crystal & symmetry & case & method & remark & formation enthalpy [eV/atom] & observed \\
\hline
ordered Ti$_{0.5}$Hf$_{0.5}$ & P4/mmm, #123 & - & GGA-PBEsol & - & 0.09 & - \\
Ga2NP & P3m1 & - & GGA-PBE & - & -0.19 & - \\
Ge$_2$SbInS$_5$ & P3m1, #156 & - & rVV10 & - & -0.45 & - \\
ordered In$_{0.625}$Ga$_{0.375}$Te & P3m1, #156 & - & MACE-MPA-0+D3(BJ) (machine-learned potential) & - & -0.29 & - \\
wurtzite GaSb & P63mc & - & PBE+D3(BJ) & doubtful: it includes the strain energy of another functional's geometry & -0.10 & GaSb (zincblende, F-43m): formation enthalpy -43.9 kJ/mol (300 K) \\
murdochite-type Ni6MnO8 & Fm-3m & - & GGA-PBE & not the ground state & -0.76 & - \\
TaMo$_3$N$_4$ & P-3m1, #164 & - & GGA-PBE & - & -0.54 & - \\
CaCu5-type LaCu$_5$ & P6/mmm, #191 & - & SevenNet-l3i5 (machine-learned potential) & - & -0.17 & formation enthalpy -75.7 kJ/mol (298 K) \\
LaGeGa & I-4m2, #119 & - & MACE-MPA-0 (machine-learned potential) & - & -0.76 & - \\
K$_3$ClI$_2$ & P-3m1, #164 & - & GGA-PBEsol & - & -1.74 & - \\
AlB$_3$N$_4$ & P-6m2, #187 & - & MACE-MPA-0 (machine-learned potential) & doubtful: it includes the strain energy of another functional's geometry & -0.64 & - \\
RbKZn$_2$F$_6$ & Fm-3m, #225 & - & vdW-DF2 & - & -2.92 & - \\
ordered GaSe$_{0.625}$S$_{0.375}$ & P3m1, #156 & - & r2SCAN+D3(BJ)-ATM & doubtful: it includes the strain energy of another functional's geometry & -0.73 & - \\
La$_2$GaAlSe$_6$ & C2/m, #12 & - & MACE-MPA-0 (machine-learned potential) & doubtful: it relaxed to a cell whose proportions differ from the given one's by over 8% & -1.21 & - \\
WRuO$_4$ & P-42$_1$m, #113 & - & GGA-PBEsol & - & -1.69 & - \\
ordered Sn$_{0.5}$Ge$_{0.125}$Si$_{0.375}$ & Pmm2, #25 & - & PET-OMat-S (machine-learned potential) & - & 0.13 & - \\
InB3N4 & P-6m2 & - & r2SCAN+rVV10 & doubtful: it includes the strain energy of another functional's geometry & 0.73 & - \\
TaTi$_3$Si$_4$ & Pm, #6 & - & PET-MAD-S 1.6 (machine-learned potential) & - & -0.74 & - \\
Pb$_3$HfZr$_2$O$_9$ & Cmmm, #65 & - & BLYP & - & -2.66 & - \\
V2SiGe3 & Amm2 & - & r²SCAN & doubtful: it includes the strain energy of another functional's geometry & -0.13 & - \\
BAl2P2As & Imm2 & - & r²SCAN & - & -0.45 & - \\
CuCo$_6$Ni$_5$ & P3m1, #156 & - & GGA-PBE & - & 0.00 & - \\
HfSnSe$_4$ & Cmmm, #65 & - & DFT-LDA & doubtful: it includes the strain energy of another functional's geometry & -0.65 & - \\
KLiO$_8$I$_2$ & R-3m, #166 & - & MACE-MPA-0 (machine-learned potential) & - & -0.82 & - \\
GaS & - & isolated sheet & PET-OMat-S (machine-learned potential) & - & -0.65 & - \\
CdMgAl$_4$O$_8$ & F-43m, #216 & - & SevenNet-l3i5 (machine-learned potential) & - & -2.69 & - \\
ordered Mg$_{0.75}$Zn$_{0.25}$O & R-3m, #166 & - & SevenNet-l3i5 (machine-learned potential) & - & -2.35 & - \\
InAlO$_3$ & R3m, #160 & - & DFT-LDA & - & -2.78 & - \\
HfSnO$_4$ & P-4m2, #115 & - & r²SCAN & doubtful: it includes the strain energy of another functional's geometry & -2.72 & - \\
monoclinic Hf2 Nb1 O8 W1 & Pm & - & r²SCAN & doubtful: it includes the strain energy of another functional's geometry & -3.01 & - \\
NaBSe$_2$ & P3m1, #156 & - & GGA-PBEsol & doubtful: it includes the strain energy of another functional's geometry & -0.11 & - \\
Pb$_3$HfZr$_2$Se$_9$ & P3m1, #156 & - & r²SCAN & - & -1.04 & - \\